Computed values

gas-phase dissociation InCl2(Me-amd) → InCl(Me-amd) + Cl, Me-amd: N,N'-dimethylacetamidinato by r²SCAN-D4//ωB97X-D3(BJ) (remark: not checked against measurements) -> BDE at 0 K 3.97 eV
the gas-phase dissociation MgHCl → MgCl + H by CCSD(T)//ωB97X-D3(BJ) (remark: not checked against measurements) -> BDE at 0 K 2.95 eV
gas-phase dissociation BCl(OtBu) → B(OtBu) + Cl by CCSD(T)//ωB97X-D3(BJ) (remark: not checked against measurements) -> BDE at 0 K 3.00 eV
dissociation of gaseous ZrH into Zr and H atoms by B2GP-PLYP-D3(BJ)//ωB97X-D3(BJ) (remark: not checked against measurements; a ground state's spin is unsure; an atom's spin-orbit lowering may be too small) -> BDE at 0 K 2.38 eV
the gas-phase dissociation GeI3 → GeI2 + I by r²SCAN-D4//ωB97X-D3(BJ) (remark: not checked against measurements) -> BDE at 0 K 1.23 eV
dissociation of GeClI3 into GeI3 and Cl in the gas phase by ωB97M-V//ωB97X-D3(BJ) (remark: not checked against measurements) -> BDE at 0 K 3.51 eV
gas-phase dissociation InEt3 → InEt2 + C2H5 by r²SCAN-D4//ωB97X-D3(BJ) (remark: not checked against measurements) -> BDE at 0 K 2.12 eV
dissociation of GeF2Br2 into GeFBr2 and F in the gas phase by ωB97M-V//ωB97X-D3(BJ) (remark: not checked against measurements) -> BDE at 0 K 5.03 eV